crystal & symmetry & functional & remark & energy relative to the composition-weighted average of Li₂GeO₃ and Li₂SiO₃ in their Cmc21 forms [meV per atom] \\
\hline
Li₄SiGeO₆ & Cm, No. 8 & DFT-r2SCAN & doubtful: it includes the strain energy of another functional's geometry & 3.044 \\